Computed values

reaction HCOOH* → HCO* + OH* on Ru(0001) precovered with 0.6 cymene per nm², 1.59 nm² cell, cymene: p-cymene
functional: optB88-vdW//rev-vdW-DF2
remark: the same calculation in rev-vdW-DF2 missed its lab check on clean surfaces' barriers; any barrier to entering the layer is left out
ETS − E(gas-phase reactant): -0.57 eV